Within r2SCAN meta-GGA, an O atom (bonded to 1 In and 3 Zn; 3.73 Å from the defect) at an O vacancy holding two H (charge 0; as two H on metals; the missing O was bonded to 3 In and 1 Zn; nearest metals In at 2.1 Å, Zn at 2.1 Å, In at 2.2 Å, In at 2.6 Å and Zn at 2.9 Å) in amorphous In-Zn oxide (In:Zn = 1:3) (remark: not checked against measurements; a learned potential made the glass; with the core hole its sign may differ) is found to have an initial-state contribution to the O 1s binding energy shift from the average over O atoms in the defect-free film of 0.49 eV and an initial-state ΔBE(O 1s) vs. the same atom without the defect of 0.07 eV. An O atom (bonded to 2 Ga; 3.90 Å from the defect) at an O vacancy holding one H (charge -1; as H on metal; the missing O was bonded to 3 Ga; nearest metals Ga at 1.7 Å, Ga at 1.8 Å, Ga at 2.5 Å, Ga at 3.0 Å and Ga at 3.7 Å) in amorphous Ga2O3 was studied in r2SCAN meta-GGA (remark: not checked against measurements; a learned potential made the glass; metals trap two of the electrons, and in HSE06 such forms are almost never as stable as charge +1; without the cell's charged background, about 0.2 eV higher per unit of positive charge; with the core hole its sign may differ), where its initial-state contribution to the O 1s binding energy shift from the average over O atoms in the defect-free film equals -0.90 eV and its initial-state ΔBE(O 1s) vs. the same atom without the defect equals 0.08 eV. An O atom (bonded to 1 In and 2 Ga; 2.95 Å from the defect) at interstitial H (charge -1; as H on metal; nearest metals Ga at 1.6 Å, Ga at 2.9 Å, Ga at 3.1 Å, In at 3.2 Å and In at 3.2 Å) in amorphous indium gallium zinc oxide with an atomic ratio of In:Ga:Zn = 1:4:1 was studied in r2SCAN meta-GGA (remark: not checked against measurements; a learned potential made the glass; usually not the lowest form at this charge; includes a lasting rearrangement of the glass; without the cell's charged background, about 0.2 eV higher per unit of positive charge; with the core hole its sign may differ), where its initial-state contribution to the O 1s binding energy shift from the average over O atoms in the defect-free film equals 0.48 eV and its initial-state ΔBE(O 1s) vs. the same atom without the defect equals 0.00 eV. Within r2SCAN meta-GGA, an O atom (bonded to 1 In, 1 Ga and 2 Zn; to 1 In, 1 Ga and 1 Zn without the defect; 3.58 Å from the defect) at interstitial H (charge +1; as a hydroxyl; nearest metals Zn at 2.5 Å, Zn at 2.5 Å, In at 2.6 Å, In at 2.8 Å and In at 3.1 Å) in InGaZnO4 (amorphous) (remark: not checked against measurements; a learned potential made the glass; includes a lasting rearrangement of the glass; without the cell's charged background, about 0.2 eV higher per unit of positive charge; with the core hole its sign may differ) is found to have an initial-state contribution to the O 1s binding energy shift from the average over O atoms in the defect-free film of 0.87 eV and an initial-state ΔBE(O 1s) vs. the same atom without the defect of 0.60 eV. Within r2SCAN meta-GGA, an O atom (bonded to 2 In and 1 Ga; 2.75 Å from the defect) at interstitial H (charge -1; as H on metal; nearest metals In at 1.9 Å, In at 1.9 Å, Zn at 3.0 Å, Ga at 3.3 Å and In at 3.4 Å) in amorphous indium gallium zinc oxide with an atomic ratio of In:Ga:Zn = 2:2:1 (remark: not checked against measurements; a learned potential made the glass; usually not the lowest form at this charge; without the cell's charged background, about 0.2 eV higher per unit of positive charge; with the core hole its sign may differ) is found to have an initial-state contribution to the O 1s binding energy shift from the average over O atoms in the defect-free film of 0.13 eV and an initial-state ΔBE(O 1s) vs. the same atom without the defect of -0.15 eV. Within r2SCAN meta-GGA, an O atom (bonded to 2 In and 1 Zn; 2.89 Å from the defect) at an O vacancy holding one H (charge +1; as H on metal; the missing O was bonded to 2 In and 1 Zn; nearest metals In at 2.0 Å, Zn at 2.1 Å, In at 2.2 Å, In at 3.1 Å and Zn at 3.7 Å) in amorphous In-Zn oxide (In:Zn = 1:1) (remark: not checked against measurements; a learned potential made the glass; without the cell's charged background, about 0.2 eV higher per unit of positive charge; with the core hole its sign may differ) is found to have an initial-state contribution to the O 1s binding energy shift from the average over O atoms in the defect-free film of -0.07 eV and an initial-state ΔBE(O 1s) vs. the same atom without the defect of 0.25 eV. Within r2SCAN meta-GGA, an O atom (bonded to 4 Zn; 3.70 Å from the defect) (the lower in shift of 2 such) at interstitial H (charge -1; as a hydroxyl; nearest metals Zn at 2.3 Å, Zn at 2.4 Å, Ga at 2.5 Å, Zn at 2.5 Å and Zn at 2.6 Å) in amorphous Ga-Zn oxide (Ga:Zn = 1:5) (remark: not checked against measurements; a learned potential made the glass; it may ionize in a larger cell; metals trap two of the electrons, and in HSE06 such forms are almost never as stable as charge +1; includes a lasting rearrangement of the glass; without the cell's charged background, about 0.2 eV higher per unit of positive charge; with the core hole its sign may differ) is found to have an initial-state contribution to the O 1s binding energy shift from the average over O atoms in the defect-free film of -0.50 eV and an initial-state ΔBE(O 1s) vs. the same atom without the defect of -0.67 eV. An O atom (bonded to 3 In; 3.06 Å from the defect) at interstitial H (charge +1; as a hydroxyl; nearest metals In at 2.5 Å, In at 2.7 Å, Zn at 2.7 Å, In at 2.9 Å and In at 3.1 Å) in amorphous indium gallium zinc oxide with an atomic ratio of In:Ga:Zn = 10:1:1 was studied in r2SCAN meta-GGA (remark: not checked against measurements; a learned potential made the glass; without the cell's charged background, about 0.2 eV higher per unit of positive charge; with the core hole its sign may differ), where its initial-state contribution to the O 1s binding energy shift from the average over O atoms in the defect-free film equals 0.30 eV and its initial-state ΔBE(O 1s) vs. the same atom without the defect equals 0.04 eV. An O atom (bonded to 2 In and 1 Ga; 3.97 Å from the defect) at interstitial H (charge -1; as H on metal; nearest metals In at 1.8 Å, Ga at 2.1 Å, Ga at 3.1 Å, Ga at 3.4 Å and Ga at 3.7 Å) in In-Ga-O in the amorphous phase (In:Ga at. ratio 1:2) was studied in r2SCAN meta-GGA (remark: not checked against measurements; a learned potential made the glass; usually not the lowest form at this charge; without the cell's charged background, about 0.2 eV higher per unit of positive charge; with the core hole its sign may differ), where its initial-state contribution to the O 1s binding energy shift from the average over O atoms in the defect-free film equals -0.73 eV and its initial-state ΔBE(O 1s) vs. the same atom without the defect equals -0.09 eV. An O atom (bonded to 1 In and 3 Zn; 2.96 Å from the defect) at interstitial H (charge -1; as a hydroxyl; nearest metals Ga at 2.5 Å, In at 2.5 Å, In at 2.6 Å, In at 2.7 Å and Zn at 2.8 Å) in amorphous indium gallium zinc oxide with an atomic ratio of In:Ga:Zn = 1:1:4 was studied in r2SCAN meta-GGA (remark: not checked against measurements; a learned potential made the glass; it may ionize in a larger cell; metals trap two of the electrons, and in HSE06 such forms are almost never as stable as charge +1; includes a lasting rearrangement of the glass; without the cell's charged background, about 0.2 eV higher per unit of positive charge; with the core hole its sign may differ), where its initial-state contribution to the O 1s binding energy shift from the average over O atoms in the defect-free film equals 0.22 eV and its initial-state ΔBE(O 1s) vs. the same atom without the defect equals -0.02 eV. Within r2SCAN meta-GGA, an O atom (bonded to 2 Ga and 1 Zn; 3.09 Å from the defect) at an O vacancy (charge +2; the missing O was bonded to 1 In and 3 Ga; nearest metals Ga at 2.2 Å, In at 2.3 Å, Ga at 2.5 Å, Ga at 2.6 Å and Ga at 3.0 Å) in amorphous indium gallium zinc oxide with an atomic ratio of In:Ga:Zn = 1:3:2 (remark: not checked against measurements; a learned potential made the glass; without the cell's charged background, about 0.2 eV higher per unit of positive charge; with the core hole its sign may differ) is found to have an initial-state contribution to the O 1s binding energy shift from the average over O atoms in the defect-free film of 0.51 eV and an initial-state ΔBE(O 1s) vs. the same atom without the defect of -0.12 eV. An O atom (of a hydroxyl; neighbours Ga at 1.93 Å (which has 5 O), In at 2.12 Å (5 O); H at 0.993 Å; 0.99 Å from the defect) at interstitial H (charge +1; as a hydroxyl; nearest metals Ga at 2.4 Å, In at 2.6 Å, In at 2.6 Å, In at 2.9 Å and In at 3.2 Å) in amorphous In-Ga oxide (In:Ga = 1:1) was studied in r2SCAN meta-GGA (remark: not checked against measurements; a learned potential made the glass; without the cell's charged background, about 0.2 eV higher per unit of positive charge; with the core hole its sign may differ), where its initial-state contribution to the O 1s binding energy shift from the average over O atoms in the defect-free film equals 1.02 eV and its initial-state ΔBE(O 1s) vs. the same atom without the defect equals 1.49 eV. Within r2SCAN meta-GGA, an O atom (bonded to 2 In and 1 Ga; 2.62 Å from the defect) at interstitial H (charge -1; as H on metal; nearest metals In at 1.8 Å, In at 2.0 Å, In at 2.4 Å, In at 3.2 Å and In at 3.6 Å) in amorphous indium gallium zinc oxide with an atomic ratio of In:Ga:Zn = 4:1:1 (remark: not checked against measurements; a learned potential made the glass; the structure isn't a minimum in HSE06; usually not the lowest form at this charge; includes a lasting rearrangement of the glass; without the cell's charged background, about 0.2 eV higher per unit of positive charge; with the core hole its sign may differ) is found to have an initial-state contribution to the O 1s binding energy shift from the average over O atoms in the defect-free film of 0.17 eV and an initial-state ΔBE(O 1s) vs. the same atom without the defect of -0.24 eV. An O atom (bonded to 1 In, 1 Ga and 1 Zn; 3.01 Å from the defect) at an O vacancy holding one H (charge -1; as H on metal; the missing O was bonded to 2 Ga and 1 Zn; nearest metals In at 1.8 Å, Zn at 2.1 Å, Ga at 2.7 Å, In at 3.0 Å and Ga at 3.1 Å) in amorphous indium gallium zinc oxide with an atomic ratio of In:Ga:Zn = 1:1:2 was studied in r2SCAN meta-GGA (remark: not checked against measurements; a learned potential made the glass; it may ionize in a larger cell; metals trap two of the electrons, and in HSE06 such forms are almost never as stable as charge +1; without the cell's charged background, about 0.2 eV higher per unit of positive charge; with the core hole its sign may differ), where its initial-state contribution to the O 1s binding energy shift from the average over O atoms in the defect-free film equals -0.48 eV and its initial-state ΔBE(O 1s) vs. the same atom without the defect equals -0.18 eV. An O atom (bonded to 4 Zn; 2.96 Å from the defect) at interstitial H (charge -1; as a hydroxyl; nearest metals Zn at 2.4 Å, Zn at 2.4 Å, Zn at 2.6 Å, Zn at 2.8 Å and Zn at 2.9 Å) in In-Zn-O in the amorphous phase (In:Zn at. ratio 1:5) was studied in r2SCAN meta-GGA (remark: not checked against measurements; a learned potential made the glass; it may ionize in a larger cell; metals trap two of the electrons, and in HSE06 such forms are almost never as stable as charge +1; includes a lasting rearrangement of the glass; without the cell's charged background, about 0.2 eV higher per unit of positive charge; with the core hole its sign may differ), where its initial-state contribution to the O 1s binding energy shift from the average over O atoms in the defect-free film equals -0.10 eV and its initial-state ΔBE(O 1s) vs. the same atom without the defect equals 0.09 eV. Within r2SCAN meta-GGA, an O atom (bonded to 3 In; 2.50 Å from the defect) at an O vacancy holding two H (charge 0; as two H on metals; the missing O was bonded to 1 In and 2 Ga; nearest metals Ga at 1.9 Å, Ga at 2.0 Å, In at 2.3 Å, In at 3.2 Å and Ga at 3.2 Å) in amorphous In-Ga oxide (In:Ga = 3:1) (remark: not checked against measurements; a learned potential made the glass; with the core hole its sign may differ) is found to have an initial-state contribution to the O 1s binding energy shift from the average over O atoms in the defect-free film of -0.61 eV and an initial-state ΔBE(O 1s) vs. the same atom without the defect of 0.08 eV.